Within harmonic transition-state theory on r2SCAN+rVV10//rev-vdW-DF2, the surface reaction SiH4* + Cl* → SiH3* + HCl* on the Si-terminated (111) surface of C54 TiSi2 (remark: the same calculation in rev-vdW-DF2 missed its lab check on barriers; a pose with a barely broken bond is lower) is found to have a log10(kf/s⁻¹) at 200 °C, per site at unit coverages of 1.4, a log10(kf/s⁻¹) at 300 °C, per site at unit coverages of 3.0 and a log10(kf/s⁻¹) at 400 °C, per site at unit coverages of 4.1.

the dissociation of adsorbed O3 into adsorbed O2 and O on Ir(111) was studied in harmonic transition-state theory on RPBE//rev-vdW-DF2 (remark: it probably has a faster way to split; no saddle, as the path falls straight to the products), where its log10 of the rate constant of the forward reaction in s⁻¹ at 200 °C equals 12.0, its log10 of the rate constant of the forward reaction in s⁻¹ at 300 °C equals 12.1, its log10 of the rate constant of the forward reaction in s⁻¹ at 400 °C equals 12.1, its log10(k_rev/s⁻¹) at 300 °C, per site at unit coverages equals -5.4 and its log10 of the reaction probability per gas-surface collision at 300 °C equals 0.0.

Br* + SiH4* → HBr* + SiH3* on Si-terminated Mo3Si(110) was studied in harmonic transition-state theory on rev-vdW-DF2 (remark: this method missed its lab check on barriers), where its log10(kf/s⁻¹) at 200 °C, per site at unit coverages equals -1.3, its log10(kf/s⁻¹) at 300 °C, per site at unit coverages equals 1.2, its log10(kf/s⁻¹) at 400 °C, per site at unit coverages equals 3.0 and its log10(k_rev/s⁻¹) at 300 °C, per site at unit coverages equals 9.6.

the dissociation of adsorbed CCHCHCHC into adsorbed CCHCCHC and H on Ni(111) was studied in harmonic transition-state theory on optB88-vdW//rev-vdW-DF2 (remark: the same calculation in rev-vdW-DF2 missed its lab check on barriers), where its log10 of the rate constant of the forward reaction in s⁻¹ at 200 °C equals -0.7, its log10 of the rate constant of the forward reaction in s⁻¹ at 300 °C equals 1.7, its log10 of the rate constant of the forward reaction in s⁻¹ at 400 °C equals 3.3 and its log10(k_rev/s⁻¹) at 300 °C, per site at unit coverages equals 8.2.

Within harmonic transition-state theory on rev-vdW-DF2, the decomposition of surface-bound CH3NC(CH3)NCH to surface-bound CH3NC(CH3)N and CH on aluminum-terminated RuAl(100) (remark: this method missed its lab check on barriers) is found to have a log10 of the rate constant of the forward reaction in s⁻¹ at 200 °C of 3.1, a log10 of the rate constant of the forward reaction in s⁻¹ at 300 °C of 5.0 and a log10 of the rate constant of the forward reaction in s⁻¹ at 400 °C of 6.3.

the dissociation of adsorbed Ru(CH2CHCHCH2) into adsorbed Ru(CH2CHCHCH) and H on Ru(0001) was studied in harmonic transition-state theory on r2SCAN+rVV10//rev-vdW-DF2 (remark: the same calculation in rev-vdW-DF2 missed its lab check on barriers), where its log10 of the rate constant of the forward reaction in s⁻¹ at 200 °C equals 10.4, its log10 of the rate constant of the forward reaction in s⁻¹ at 300 °C equals 10.8, its log10 of the rate constant of the forward reaction in s⁻¹ at 400 °C equals 11.2 and its log10(k_rev/s⁻¹) at 300 °C, per site at unit coverages equals 7.2.

CHNCH(ads) → HCN(ads) + CH(ads) on mixed-terminated (Al/Co) CoAl(110) was studied in harmonic transition-state theory on optB88-vdW//rev-vdW-DF2 (remark: the same calculation in rev-vdW-DF2 missed its lab check on barriers), where its log10 of the rate constant of the forward reaction in s⁻¹ at 200 °C equals 8.1, its log10 of the rate constant of the forward reaction in s⁻¹ at 300 °C equals 9.1, its log10 of the rate constant of the forward reaction in s⁻¹ at 400 °C equals 9.8 and its log10(k_rev/s⁻¹) at 300 °C, per site at unit coverages equals -2.9.

Within harmonic transition-state theory on rev-vdW-DF2, the reaction CH3C(N)CH2O* + O* → CH3C(N)CHO* + OH* on Cu(111) (remark: this method missed its lab check on barriers) is found to have a log10(kf/s⁻¹) at 200 °C, per site at unit coverages of 6.1, a log10(kf/s⁻¹) at 300 °C, per site at unit coverages of 7.2, a log10(kf/s⁻¹) at 400 °C, per site at unit coverages of 8.0 and a log10(k_rev/s⁻¹) at 300 °C, per site at unit coverages of 3.1.

the reaction Mo((CH3)3CNH)((CH3)3CN)(NH2)* → Mo((CH3)3CN)2(NH2)* + H* on Mo/N-terminated β-Mo2N(001) was studied in harmonic transition-state theory on rev-vdW-DF2 (remark: this method missed its lab check on barriers; the program warned about an electronic state; the barrier may be too low, as DFT didn't follow the whole path), where its log10 of the rate constant of the forward reaction in s⁻¹ at 200 °C equals 7.4, its log10 of the rate constant of the forward reaction in s⁻¹ at 300 °C equals 8.5, its log10 of the rate constant of the forward reaction in s⁻¹ at 400 °C equals 9.4 and its log10(k_rev/s⁻¹) at 300 °C, per site at unit coverages equals 3.8.

the reaction RhCp(CO)2* → RhCp(CO)* + CO* on Rh(111) precovered with 3.8 NH per nm² (1.57 nm² cell) was studied in harmonic transition-state theory on RPBE//rev-vdW-DF2 (remark: may be too fast, as any rise to the separated fragments isn't counted), where its log10 of the rate constant of the forward reaction in s⁻¹ at 200 °C equals 10.2, its log10 of the rate constant of the forward reaction in s⁻¹ at 300 °C equals 10.6, its log10 of the rate constant of the forward reaction in s⁻¹ at 400 °C equals 11.0 and its log₁₀ of the reaction probability per gas-surface collision at 300 °C, without blocking by the layer equals -0.2.

dissociation of adsorbed SiClI2 into SiClI* and I* on Si-terminated CoSi2(111) was studied in harmonic transition-state theory on rev-vdW-DF2 (remark: this method missed its lab check on barriers), where its log10 of the rate constant of the forward reaction in s⁻¹ at 200 °C equals 12.2, its log10 of the rate constant of the forward reaction in s⁻¹ at 300 °C equals 12.2, its log10 of the rate constant of the forward reaction in s⁻¹ at 400 °C equals 12.2 and its log10(k_rev/s⁻¹) at 300 °C, per site at unit coverages equals 8.4.

the reaction H2* + O* → OH* + H* on Mo/Si-terminated tetragonal MoSi2(110) was studied in harmonic transition-state theory on r2SCAN+rVV10//rev-vdW-DF2 (remark: the same calculation in rev-vdW-DF2 missed its lab check on barriers), where its log10(kf/s⁻¹) at 200 °C, per site at unit coverages equals 1.1, its log10(kf/s⁻¹) at 300 °C, per site at unit coverages equals 3.0, its log10(kf/s⁻¹) at 400 °C, per site at unit coverages equals 4.4 and its log10(k_rev/s⁻¹) at 300 °C, per site at unit coverages equals 8.7.

Within harmonic transition-state theory on rev-vdW-DF2, the elementary step AlH(CH3)2F* + RhF5* → Rh(CH3)F5* + AlH(CH3)F* on Al/Rh-terminated RhAl(110) (remark: this method missed its lab check on barriers; a pose with a barely broken bond is lower; only an estimate, as no saddle converged) is found to have a log10(kf/s⁻¹) at 200 °C, per site at unit coverages of 2.4, a log10(kf/s⁻¹) at 300 °C, per site at unit coverages of 3.9 and a log10(kf/s⁻¹) at 400 °C, per site at unit coverages of 5.0.

the reaction cyclo[CH(SiI3)CHCHCHCH]* → cyclo[CH(SiI2)CHCHCHCH]* + I* on Si-terminated TiSi(210) (axes b < c < a) was studied in harmonic transition-state theory on RPBE//rev-vdW-DF2 (remark: the saddle is mainly another motion than the bond's breaking), where its log10 of the rate constant of the forward reaction in s⁻¹ at 200 °C equals 9.8, its log10 of the rate constant of the forward reaction in s⁻¹ at 300 °C equals 10.1, its log10 of the rate constant of the forward reaction in s⁻¹ at 400 °C equals 10.3, its log10(k_rev/s⁻¹) at 300 °C, per site at unit coverages equals 5.1 and its log10 of the reaction probability per gas-surface collision at 300 °C equals -5.7.

Within harmonic transition-state theory on rev-vdW-DF2, *Ti(NH)I2 + *H → *Ti(NH)I + *HI on the mixed N/Ti-terminated TiN(100) surface (remark: this method missed its lab check on barriers; only an estimate, as no saddle converged) is found to have a log10(kf/s⁻¹) at 200 °C, per site at unit coverages of -8.1, a log10(kf/s⁻¹) at 300 °C, per site at unit coverages of -4.3, a log10(kf/s⁻¹) at 400 °C, per site at unit coverages of -1.7 and a log10(k_rev/s⁻¹) at 300 °C, per site at unit coverages of 12.9.

the reaction Ni(CH3N(CH3)CHCH(CH3)O)(dmap)* → Ni(dmap)* + CH3N(CH3)CHCH(CH3)O* on Si-terminated NiSi2(111) (dmap: 1-dimethylamino-2-propoxide) was studied in harmonic transition-state theory on r2SCAN+rVV10//rev-vdW-DF2 (remark: the same calculation in rev-vdW-DF2 missed its lab check on barriers; an earlier saddle may be higher), where its log10 of the rate constant of the forward reaction in s⁻¹ at 200 °C equals 11.1, its log10 of the rate constant of the forward reaction in s⁻¹ at 300 °C equals 11.6, its log10 of the rate constant of the forward reaction in s⁻¹ at 400 °C equals 12.0 and its log10(k_rev/s⁻¹) at 300 °C, per site at unit coverages equals 0.1.

Within harmonic transition-state theory on rev-vdW-DF2, the reaction MoOCl3* → MoCl3* + O* on Mo(321) (remark: this method missed its lab check on barriers; it probably has a faster way to split; a reactant or product has no intact minimum; further bonds break past the saddle) is found to have a log10 of the rate constant of the forward reaction in s⁻¹ at 200 °C of 8.1, a log10 of the rate constant of the forward reaction in s⁻¹ at 300 °C of 9.1, a log10 of the rate constant of the forward reaction in s⁻¹ at 400 °C of 9.8 and a log10 of the reaction probability per gas-surface collision at 300 °C of 0.0.

Within harmonic transition-state theory on optB88-vdW//rev-vdW-DF2, the reaction Al(CH3)Cl2* → Al(CH3)Cl* + Cl* on Al/Ni-terminated NiAl(110) (remark: the same calculation in rev-vdW-DF2 missed its lab check on barriers) is found to have a log10 of the rate constant of the forward reaction in s⁻¹ at 200 °C of 8.2, a log10 of the rate constant of the forward reaction in s⁻¹ at 300 °C of 9.0, a log10 of the rate constant of the forward reaction in s⁻¹ at 400 °C of 9.6, a log10(k_rev/s⁻¹) at 300 °C, per site at unit coverages of 11.6 and a log10 of the reaction probability per gas-surface collision at 300 °C of 0.0.

the reaction Ni(EtCp)2* → Ni(EtCp)* + (EtCp)* on Ni-terminated δ-Ni2Si(100) (axes b < a < c) was studied in harmonic transition-state theory on r2SCAN+rVV10//rev-vdW-DF2 (remark: the same calculation in rev-vdW-DF2 missed its lab check on barriers; the path may rise further; only an estimate, as no saddle converged), where its log10 of the rate constant of the forward reaction in s⁻¹ at 200 °C equals 5.5, its log10 of the rate constant of the forward reaction in s⁻¹ at 300 °C equals 6.7, its log10 of the rate constant of the forward reaction in s⁻¹ at 400 °C equals 7.5, its log10(k_rev/s⁻¹) at 300 °C, per site at unit coverages equals -17.4 and its log10 of the reaction probability per gas-surface collision at 300 °C equals 0.0.

the formation of SiI* and iPr-amd* from SiIN(C(CH3)(NCH(CH3)2))(CH(CH3)2)* on the CoSi(100) surface terminated by Co and Si atoms (iPr-amd: N,N'-diisopropylacetamidinate) was studied in harmonic transition-state theory on r2SCAN+rVV10//rev-vdW-DF2 (remark: the same calculation in rev-vdW-DF2 missed its lab check on barriers; no saddle, as the path falls straight to the products; the slab's lower magnetic state isn't used), where its log10 of the rate constant of the forward reaction in s⁻¹ at 200 °C equals 11.0, its log10 of the rate constant of the forward reaction in s⁻¹ at 300 °C equals 11.3, its log10 of the rate constant of the forward reaction in s⁻¹ at 400 °C equals 11.5 and its log10(k_rev/s⁻¹) at 300 °C, per site at unit coverages equals 6.7.

the decomposition of surface-bound Al(CH3)F2 to surface-bound AlF2 and CH3 on aluminum-terminated Al3Ta(110) was studied in harmonic transition-state theory on optB88-vdW//rev-vdW-DF2 (remark: the same calculation in rev-vdW-DF2 missed its lab check on barriers), where its log10 of the rate constant of the forward reaction in s⁻¹ at 200 °C equals 2.2, its log10 of the rate constant of the forward reaction in s⁻¹ at 300 °C equals 4.0, its log10 of the rate constant of the forward reaction in s⁻¹ at 400 °C equals 5.3, its log10(k_rev/s⁻¹) at 300 °C, per site at unit coverages equals 10.8 and its log10 of the reaction probability per gas-surface collision at 300 °C equals 0.0.

Ir(C2H4)(CO)3(ads) → Ir(CO)3(ads) + C2H4(ads) on mixed-terminated (Al/Ir) IrAl(110) was studied in harmonic transition-state theory on RPBE//rev-vdW-DF2 (remark: the barrier may be too low, as DFT didn't follow the whole path; the barrier may be far too high, as the path may not begin at the reactant's lowest pose), where its log10 of the rate constant of the forward reaction in s⁻¹ at 200 °C equals 7.9, its log10 of the rate constant of the forward reaction in s⁻¹ at 300 °C equals 9.0, its log10 of the rate constant of the forward reaction in s⁻¹ at 400 °C equals 9.7 and its log10(k_rev/s⁻¹) at 300 °C, per site at unit coverages equals 3.5.

Within harmonic transition-state theory on r2SCAN+rVV10//rev-vdW-DF2, the reaction WO(C2H4)Cl3* → WOCl3* + C2H4* on W(110) (remark: the same calculation in rev-vdW-DF2 missed its lab check on barriers; a bond is so stretched that an adsorbate may be little more than its pieces; the barrier may be far too high, as the path may not begin at the reactant's lowest pose; only an estimate, as no saddle converged) is found to have a log10 of the rate constant of the forward reaction in s⁻¹ at 200 °C of -1.8, a log10 of the rate constant of the forward reaction in s⁻¹ at 300 °C of 1.2 and a log10 of the rate constant of the forward reaction in s⁻¹ at 400 °C of 3.4.

Within harmonic transition-state theory on RPBE//rev-vdW-DF2, the reaction Pt(CH3C(O)CHC(CH2)O)(acac)* → Pt(acac)* + CH3C(O)CHC(CH2)O* on Si-terminated PtSi(011) (axes b < a < c) (acac: acetylacetonate) (remark: the barrier may be far too high, as the path may not begin at the reactant's lowest pose) is found to have a log10 of the rate constant of the forward reaction in s⁻¹ at 200 °C of 7.7, a log10 of the rate constant of the forward reaction in s⁻¹ at 300 °C of 8.8, a log10 of the rate constant of the forward reaction in s⁻¹ at 400 °C of 9.5 and a log10(k_rev/s⁻¹) at 300 °C, per site at unit coverages of 4.9.